Computed values

GGA-PBE gives the (11-20) surface of R8 Si (R-3) (11.8 Å film, hydrogen-capped) an ionization potential of 4.55 eV.

WC gives the (11-20) face of ordered Ga0.75Al0.25N (P3m1) (d_slab = 6.4 Å) an ionization potential of 5.94 eV.